First-principles data

| crystal | symmetry | functional | result |
|---|---|---|---|
| monoclinic Ti1 V1 | Pm, no. 6 | r²SCAN | electrons per atom (filled shells, Ti 3d) 3.0; band centre from the Fermi level (filled shells, Ti 3d) -1.31 eV; electrons per atom (filled shells, V 3d) 3.9; band centre from the Fermi level (filled shells, V 3d) -1.50 eV |
| MnRhAl2 | P4/mmm | r²SCAN | electrons per atom (filled shells, Mn 3d) 5.8; band centre from the Fermi level (filled shells, Mn 3d) -2.85 eV; electrons per atom (filled shells, Rh 4d) 8.5; band centre from the Fermi level (filled shells, Rh 4d) -3.22 eV; electrons per atom (filled shells, Al 3p) 2.3; band centre from the Fermi level (filled shells, Al 3p) -4.26 eV |
| rhombohedral Ag1 Al2 Au4 Zn1 | R-3m, no. 166 | r²SCAN | electrons per atom (filled shells, Ag 4d) 9.8; band centre from the Fermi level (filled shells, Ag 4d) -5.18 eV; electrons per atom (filled shells, Au 5d) 9.7; band centre from the Fermi level (filled shells, Au 5d) -5.46 eV; electrons per atom (filled shells, Zn 3d) 10; band centre from the Fermi level (filled shells, Zn 3d) -8.15 eV |
| rhombohedral Rh1 Sc2 Zn16 | R3m, no. 160 | r²SCAN | electrons per atom (filled shells, Sc 3d) 2.3; band centre from the Fermi level (filled shells, Sc 3d) -1.62 eV; electrons per atom (filled shells, Rh 4d) 8.8; band centre from the Fermi level (filled shells, Rh 4d) -2.30 eV; electrons per atom (filled shells, Zn 3d) 10; band centre from the Fermi level (filled shells, Zn 3d) -7.80 eV |